formula; symmetry; functional; lowest zone-center optical phonon frequency (negative if imaginary) [cm⁻¹]
W4Ni3; P6/mmm; MACE-MPA-0 (machine-learned potential); -35.76